DFT results

Within WC, NaAgCdSe2 (P3m1) is found to have an atomic volume of 23.5 Å³ per atom.
Sr6SnSiO2 (P4/mmm) (1 + 1 superlattice) was studied in r2SCAN meta-GGA, where its atomic volume equals 26.4 Å³ per atom.
Within r2SCAN-L, ordered Mo0.5W0.5Ge2 (Cmme) (superlattice with 2/2 periodicity) is found to have an atomic volume of 15.3 Å³ per atom.
Within r2SCAN meta-GGA, Y2Ir2AlGa2 (Cm) is found to have an atomic volume of 19.0 Å³ per atom.